Crystal	Symmetry	Theory	Result	lab value
Mn2NiCu2	P4_2/m	r²SCAN	maximum local magnetic moment 3.67 μ_B; magnetic polarization J 0.00 T; abs(P(EF)) 0.00 %; magnetic energy difference ΔE = E_other − EFM (lowest-energy other order) -86 meV per magnetic atom	-
BiSc2AlTe5	Pm	r2SCAN+rVV10	ρ 5.68 g/cm³; E_hull (compound itself excluded from the hull) 37 meV atom⁻¹; cohesive energy per atom 3.97 eV atom⁻¹; DOS at EF 0.11 per eV per atom	-
SiP2N4S	P2_1	r²SCAN	magnetization M 0.00 μB per atom	-
GaSnNO4	Pmn2_1	r2SCAN+rVV10	ρ 5.10 g/cm³; E_hull (compound itself excluded from the hull) 47 meV atom⁻¹	-
Sb2Si3S6	P-1	DD-RSH-CAM with spin-orbit coupling	calculated band-gap energy 1.95 eV	-
florenskyite (TiFeP)	-	r²SCAN	maximum local magnetic moment 2.06 μ_B; magnetic polarization J 0.00 T; abs(P(EF)) 0.00 %; magnetic energy difference ΔE = E_other − EFM (lowest-energy other order) -53 meV per magnetic atom	-
Zn2AuSbO6	P2_1/c	r2SCAN+rVV10	volume per atom 11.5 Å³ per atom	-
Cu4I3Br	I-42m	derived from VASP (r2SCAN) and from the RPA on formation and cohesion (on r2SCAN's orbitals)	shift in formation energy E_f on going from DFT to RPA -0.11 eV atom⁻¹	-
trivanadium pentoxide	P2_1/c	r2SCAN+U	calculated band-gap energy 0.35 eV	V3O5 (monoclinic, low-temperature, P2/c): optical gap = 0.62 eV (below the 430 K transition, optical data)
Ca4NiO5	Pmn2_1	r2SCAN+U	ρ 3.81 g/cm³; E_hull (compound itself excluded from the hull) 48 meV atom⁻¹	-
AlGe	P-3m1	r²SCAN	calculated band-gap energy 0.00 eV	-
Mg3TiPd2	Fd-3m	r²SCAN	volume per atom 18.1 Å³ per atom	-